With r2SCAN, we obtain for an In atom (with a share of the trapped electrons; neighbours O at 2.11, 2.23, 2.27 and 2.30 Å; nearest metal In at 2.82 Å; 4.13 Å from the defect) at interstitial H (charge -1; as a hydroxyl; nearest metals Ga at 2.5 Å, Ga at 2.6 Å, In at 2.7 Å, In at 3.2 Å and Ga at 3.2 Å) in non-crystalline In-Ga oxide of metal composition In:Ga = 1:2 (remark: not checked against measurements; a learned potential made the glass; metals trap two of the electrons, and in HSE06 such forms are almost never as stable as charge +1; without the cell's charged background, about 0.2 eV higher per unit of positive charge; with the core hole its sign may differ) an initial-state In 1s core-level binding energy shift relative to the In average in the defect-free film of 0.25 eV and a defect-induced initial-state shift in the In 1s binding energy of the same atom of 0.10 eV.

With r²SCAN+rVV10, we obtain for initially bare monoclinic WO3(001), after replacing 0.9 O per nm² by S (1.08 nm² cell) a Bader charge state (average net charge) of newly added S attached to 1 W of -0.49 e and a mean S-W bond length for added sulfur bonded to 1 W of 2.116 Å.